First-principles data

VMo3 (Fm-3m) | DFT-r2SCAN | reflectance trough wavelength 400 nm | dip reflectivity R_dip 55 %
LaGaSi (I41md) | DFT-r2SCAN | reflectance trough wavelength 480 nm | dip reflectivity R_dip 42 %
Mg5InGa (P4/mmm) | DFT-r2SCAN | reflectance trough wavelength 540 nm | dip reflectivity R_dip 72 %
HfNiP (P-6m2) | DFT-r2SCAN | reflectance trough wavelength 580 nm | dip reflectivity R_dip 39 %
CuMn2S4 (Fd-3m) | DFT-r2SCAN | reflectance trough wavelength 520 nm | dip reflectivity R_dip 30 %
BaPd6Ga12 (R-3m) | DFT-r2SCAN | reflectance trough wavelength 570 nm | dip reflectivity R_dip 60 %
La3Rh2Pd2Ge4 (Immm) | DFT-r2SCAN | reflectance trough wavelength 390 nm | dip reflectivity R_dip 39 %
Ca5Au2Ga (I4/mcm) | DFT-r2SCAN | reflectance trough wavelength 570 nm | dip reflectivity R_dip 62 %
HfPdAg (C2/m) | DFT-r2SCAN | reflectance trough wavelength 740 nm | dip reflectivity R_dip 37 %
CeSi5 (Immm) | DFT-r2SCAN | reflectance trough wavelength 450 nm | dip reflectivity R_dip 57 %
YPtAsO (P4/nmm) | DFT-r2SCAN | reflectance trough wavelength 620 nm | dip reflectivity R_dip 15 %
Mg3Pt12Ge (P4/mmm) | DFT-r2SCAN | reflectance trough wavelength 700 nm | dip reflectivity R_dip 60 %